Formula & Space group & Functional & Result \\
\hline
InTeS$_2$ & R$\bar{3}$m & SevenNet-l3i5 (machine-learned potential) & C$_{11}$ 60.74 GPa; C$_{12}$ 46.51 GPa; C$_{13}$ 65.23 GPa; C$_{33}$ 216.3 GPa; C$_{44}$ -0.68 GPa \\
TiPtCuAl & F$\bar{4}$3m & EAM (force field) & C$_{11}$ 74.41 GPa; C$_{12}$ 113.6 GPa; C$_{44}$ 48.08 GPa \\
CsCl-type PtAl & - & EAM (force field) & C$_{11}$ 46.72 GPa; C$_{12}$ 122.7 GPa; C$_{44}$ 33.99 GPa \\